Calculated properties

Crystal & Symmetry & Case & Method & Remark & Surface energy [J/m²] \\
\hline
Ti$_5$NbAl$_6$(001) surface & Immm & 5.9 Å film & rev-vdW-DF2 & doubtful: it includes the strain energy of another functional's geometry & 1.86 \\